Calculated properties

## gas-phase dissociative electron attachment e⁻ + CoCp(PMe3) → Co(PMe3)⁻ (as loosely held pieces) + Cp
PBE0-D3(BJ)//ωB97X-D3(BJ) results
remark: not checked against measurements
Eth (thermochemical, 0 K): 3.69 eV